Simulation summary

| Crystal | Space group | System | Functional | Remark | Density of electronic states g(E) within roughly 0.4 eV on either side of the Fermi level [states/eV per atom] |
|---|---|---|---|---|---|
| hafnium zirconium niobium oxide Hf2ZrNbO8 | Amm2 | under uniaxial strain of +1.5% in the [100] direction | SCAN | doubtful | 0.304 |